1. Co2Ca2P2N (space group C2/m, no. 12): r2SCAN meta-GGA formation energy -0.87 eV atom⁻¹
2. Ba6IrCu (space group R-3): r2SCAN meta-GGA formation energy -0.11 eV atom⁻¹
3. Fe4YAs2 (space group P42/mnm, no. 136): r2SCAN meta-GGA formation energy -0.45 eV atom⁻¹
4. Sc3GeN2 (space group P63/mmc, no. 194): r2SCAN meta-GGA formation energy -1.70 eV atom⁻¹
5. Al2Ga2Sr (space group P4/nmm, no. 129): r2SCAN meta-GGA formation energy -0.41 eV atom⁻¹
6. SrZr2F11 (space group Ibam): r2SCAN meta-GGA formation energy -3.73 eV atom⁻¹
7. Ir5Ti2MgB2 (space group P4/mbm, no. 127): r2SCAN meta-GGA formation energy -0.73 eV atom⁻¹
8. CuAsO3 (space group R-3, no. 148): r2SCAN meta-GGA formation energy -0.95 eV atom⁻¹